{"formula": "Ru(0001) (clean)", "case": "band of the antisymmetric C-H stretch of CH2 bonded to C and three Ru (one mode per cell) at the reacting site after the step ZnEt2 → ZnEt* + Et*, 1.0 nm² cell", "xc": "rev-vdW-DF2", "remark": "such values missed their lab check in r2SCAN+rVV10; the product may have lower forms", "harmonic wavenumber [cm-1]": 2323}
{"formula": "a bilayer of SnSSe (S-Sn-Se from the bottom) on GaSe in AbbA BcA stacking", "case": "sites lettered from the bottom, anions in capitals, strained to a common lattice", "xc": "HSE06 on r2SCAN+rVV10 geometries", "remark": "not checked against measurements", "valence band maximum relative to the vacuum above (at 0.21 of the way from Γ to K) [eV]": -5.996, "share of the valence band maximum on layer 1 from the bottom [%]": 92, "share of the valence band maximum on layer 2 from the bottom [%]": 8, "conduction band minimum relative to the vacuum above (at M) [eV]": -4.883, "share of the conduction band minimum on layer 1 from the bottom [%]": 2, "share of the conduction band minimum on layer 2 from the bottom [%]": 98}
{"formula": "rhombohedral perovskite LaAlO3", "case": "Sn substitutional on Al (Sn_Al), in its lowest form at each charge", "xc": "DD-r2SCAN", "remark": "rough, as the host's stress is far from linear; not checked against measurements", "lowest principal value of the elastic dipole (positive if it expands the crystal) (charge +1, Fermi level at the valence band top) [eV]": 15.7, "middle principal value of the elastic dipole (positive if it expands the crystal) (charge +1, Fermi level at the valence band top) [eV]": 18.1, "highest principal value of the elastic dipole (positive if it expands the crystal) (charge +1, Fermi level at the valence band top) [eV]": 18.1}
{"formula": "bare bixbyite In2O3(111)", "case": "recoil ejection of O from the surface, kick 50° from the outward normal at a random open azimuth to the O atom, which has 3 O-In bonds to the surface and is outermost, 1.78 nm² cell at 0 K", "xc": "DFT-r2SCAN", "remark": "on a coarse k-mesh that may miss the band edges", "calculated band gap of the slab (before the kick) [eV]": 1.41}
{"formula": "α-cristobalite SiO2(101) with single silanols (one OH per surface Si) at 4.9 per nm²", "case": "reaction O-Co(C5H5)* + H2S → O-Co(SH)* + CpH (co-reactant's ligand exchange; following O-H* + CoCp2 → O-Co(C5H5)* + CpH; the grafted Co is bonded to one O and one OH of the surface), 1.63 nm² cell", "xc": "r2SCAN+rVV10", "remark": "this method missed its lab check on barriers; a higher saddle may lie on the way; a spin crossing wasn't calculated; the reference surface isn't in its lowest form", "activation barrier (from the adsorbed state) [eV]": 0.62, "reverse barrier (from the adsorbed products) [eV]": 0.43, "overall barrier (largest rise from any state to a later one, desorption included) [eV]": 1.23}
{"formula": "tungsten (110) surface, bare before adsorption, with 14.2 × 10¹⁴ Br atoms/cm² adsorbed", "case": "reaction Br(g) → Br(surface), 0.85 nm² cell", "xc": "RPBE//r2SCAN+rVV10", "remark": "r2SCAN+rVV10 missed its lab check; a rebuilt layer, which a real surface needn't reach", "mean reaction energy (from zero up to this coverage) [eV]": -2.07}
{"formula": "GaN", "case": "Zn–vacancy defect pair (Zn_Ga–V_Ga), net spin 0 μB at charge 0 and 1 μB at charge -1, in a metastable form at charge -1", "xc": "DFT-r2SCAN", "remark": "the same atoms are lower as another defect; a lower electronic state was found; such barriers missed their lab check, and real ones can be far lower", "classical capture barrier from the configuration-coordinate curves (electron capture at charge 0) [eV]": 0.00, "Marcus capture barrier (electron capture at charge 0) [eV]": 0.00, "classical capture barrier from the configuration-coordinate curves (hole capture at charge -1) [eV]": 0.27, "Marcus capture barrier (hole capture at charge -1) [eV]": 0.11}
{"formula": "A-type La2O3", "case": "Y–vacancy defect pair (Y_La–V_O), charge +1, spin 1/2, on the O site with 6 La at a mean 2.73 Å, about Cs symmetry, nucleus: La with 6 O at 2.30 to 2.70 Å, 4.11 Å from the atom with the most spin", "xc": "DFT-HSE06", "remark": "the isotropic part lacks core polarization", "principal ¹³⁹La hyperfine value (smallest in size) [MHz]": 102, "principal ¹³⁹La hyperfine value (middle in size) [MHz]": 102, "principal ¹³⁹La hyperfine value (largest in size) [MHz]": 165}
{"formula": "NH3 on Rh(211) precovered with C5HF6O2 (hfac) at 1.7 per nm²", "case": "1.78 nm² cell, hfac: hexafluoroacetylacetonate", "xc": "RPBE//rev-vdW-DF2", "remark": "the same calculation in rev-vdW-DF2 missed its lab check on clean surfaces; the layer has a lower arrangement that the search missed; the search may have missed a lower arrangement of the layer", "adsorption energy (negative if bound) [eV]": -1.02}
{"formula": "silicon-rich hydrogenated amorphous silicon nitride (SiN:H) with 13% H (modelled as Si52N56H16)", "case": "one NH3 molecule", "xc": "transition-state theory on rev-vdW-DF2 on r2SCAN+rVV10 geometries", "remark": "not checked against measurements; the glass is a bond-switching model; for the intact gas, which may also react with the glass; uncertain by an order of magnitude or more; a real film may be far more permeable; in some cells the gas only turns or shifts at the saddle, or a lower path may be missing, or the gas reacts beyond the saddle, or one of the path's saddles is unconfirmed, so the barrier may be too low", "log10 of the permeability in mol/(m s Pa) (dilute gas, 200 °C, median over 5 cells)": -53.2, "log10 of the permeability in mol/(m s Pa) (dilute gas, 400 °C, median over 5 cells)": -42.3}
{"formula": "bare Cu(111)", "case": "C atom (bonded to H, 2 C and In; one of 3 alike) of intact adsorbed InCp, coverage 1.14 per nm²", "xc": "r2SCAN on r2SCAN+rVV10 geometries", "remark": "a charge-transfer final state, so the main line may lie higher", "Bader charge of C (with the core hole, counting its charge) [e]": -1.26, "adsorbate's gain of Bader electrons with the core hole (which overstates the charge transfer)": 0.63}
{"formula": "Co", "sg": "P63/mmc, hexagonal", "case": "unsupported 1.84-nm-thick nanosheet with (11-20) faces, made, 15 atomic layers", "xc": "DFT-PBEsol", "remark": "this method missed its lab check on elements' work functions", "work function [eV]": 4.52}
{"formula": "β-Ga2O3", "case": "oxygen divacancy (V_O–V_O), charge +1, spin 1/2, on the O site with 3 Ga at a mean 1.91 Å and the O site with 3 Ga at a mean 1.87 Å, about C1 symmetry, nucleus: Ga with 2 O at 1.90 to 1.92 Å and 1 Ga at 2.56 Å, with the most spin", "xc": "DFT-HSE06", "remark": "this charge is never the stable one; the isotropic part lacks core polarization", "isotropic ⁶⁹Ga hyperfine coupling a [MHz]": 313, "axial ⁶⁹Ga hyperfine coupling b (A∥ = a + 2b) [MHz]": 67.1}
{"formula": "gas-phase dissociative ionization e⁻ + Zr(NMe2)3(SMe) → Zr(NMe2)3 + SMe⁺ (rearranged) + 2 e⁻", "xc": "PBE0-D3(BJ)//ωB97X-D3(BJ)", "remark": "not checked against measurements", "thermochemical threshold energy at 0 K [eV]": 11.78}
{"formula": "chlorinated α-Al2O3(0001) (5.1 nm⁻² terminal Cl, 5.1 nm⁻² bridging OH)", "case": "reaction O-H* + AlMe3 → O-AlMe2* + CH4 (first ligand exchange), 1.37 nm² cell", "xc": "r2SCAN+rVV10", "remark": "this method missed its lab check on barriers", "activation barrier (from the adsorbed state) [eV]": 1.25, "transition-state energy (relative to the separated reactants) [eV]": 0.71, "reverse barrier (from the adsorbed products) [eV]": 2.74, "overall barrier (largest rise from any state to a later one, desorption included) [eV]": 1.25}
{"formula": "Al6Re", "sg": "Cmcm, orthorhombic", "case": "off-center substitutional Cl at the Re site", "xc": "LAK + defect scattering theory", "remark": "not checked against measurements; only the initial slope, as a whole at.% may add far less; may depend on the cell's size", "residual resistivity in the dilute limit (averaged over directions) [μΩ cm per at.%]": 162}
{"formula": "orthorhombic Sb2Se3", "case": "Ag at an interstitial site (Ag_i)", "xc": "DFT-HSE06", "remark": "a lower state may be missing; this method missed its lab check", "lowest stable charge [e]": -1}
{"formula": "gas-phase conversion of TiF4 to Ti(CH3S)F3 via protonolysis by CH3SH with release of HF", "xc": "PW6B95-D3(BJ)//ωB97X-D3(BJ)", "remark": "the same calculation in ωB97M-V missed its lab check on activation energies; the saddle lies below the separated products", "activation enthalpy at 298 K (from separated reactants, singlet path) [kJ/mol]": 72.0}
{"formula": "clean wurtzite ZnO(10-10)", "case": "ordered monolayer of the thiol C11H25NS (R-SH → RS* + H*, R = 11-aminoundecyl, H* on a surface anion), 4.47 molecules per nm², 3 per cell", "xc": "rev-vdW-DF2", "number of gauche bonds in the tails [per cell]": 0, "mean number of bonds to the surface [per molecule]": 1.33, "mean bond length from the molecule's S to the surface's Zn [Å]": 2.32}
{"formula": "In-Ga-Zn oxide (amorphous, 10:1:1 metal atomic ratio)", "case": "O atom (of a hydroxyl; neighbours Zn at 2.14 Å (which has 4 O), In at 2.24 Å (6 O), In at 2.38 Å (6 O); H at 0.988 Å; 0.99 Å from the defect) at interstitial H (charge -1; as a hydroxyl; nearest metals In at 2.6 Å, In at 2.6 Å, In at 2.8 Å, In at 2.9 Å and Zn at 2.9 Å)", "xc": "DFT-r2SCAN", "remark": "such values missed their lab check; a learned potential made the glass; metals trap two of the electrons, and in HSE06 such forms are almost never as stable as charge +1; includes a lasting rearrangement of the glass", "quadrupole coupling C_Q of ¹⁷O [MHz]": -5.42, "field-gradient asymmetry η": 0.27}
{"formula": "C substituting for Si at the Σ3 (111)[1-10] symmetric tilt grain boundary in fluorite NiSi2", "case": "substituting on the most open Si site, one solute atom per 0.88 nm²", "xc": "DFT-r2SCAN", "remark": "not checked against measurements", "segregation energy from its most stable form, off the lattice sites beside an empty Si site, in bulk NiSi2 (negative if bound) [eV]": -0.05}
{"formula": "gas-phase ligand exchange Cu(hfac)(cod) + BH3 → CuH(cod) + BH2OC(CF3)(CHC(CF3)(O))", "case": "cod: 1,5-cyclooctadiene, hfac: hexafluoroacetylacetonate", "xc": "ωB97M-V//ωB97X-D3(BJ)", "Eckart tunneling factor at the highest transition state (100 °C)": 1, "Eckart tunneling factor at the highest transition state (200 °C)": 1, "Eckart tunneling factor at the highest transition state (300 °C)": 1, "Eckart tunneling factor at the highest transition state (400 °C)": 1}
{"formula": "Y/H co-substituted polar orthorhombic ZrO2, Y at 6.25% of the cation sublattice and H at 3.12% of the anion sublattice", "case": "stress-free, one quasi-random Zr30Y2O62H2 cell, uniform polarization reversal through the tetragonal structure", "xc": "DFT-PBEsol", "remark": "not checked against measurements", "switching barrier [meV per formula unit]": 39.9, "energy of the reversed state relative to the start, with the dopants left in place [meV per formula unit]": 16.4, "spontaneous polarization (half the charge switched along c) [μC/cm²]": 49.9}
{"formula": "SiH4* → SiH3* + H* on CoSi(100) (Co/Si-terminated) with 2.6 nm⁻² of preadsorbed acetylacetonate", "case": "1.56 nm² cell, acac: acetylacetonate", "xc": "optB88-vdW//rev-vdW-DF2", "remark": "the same calculation in rev-vdW-DF2 missed its lab check on clean surfaces' barriers; the barrier may be too high, as the path starts above the reactants' lowest state; the top lies below the separated reactants or products", "activation barrier from the adsorbed reactant [eV]": 0.48, "reverse activation barrier from the separately adsorbed products [eV]": -0.03}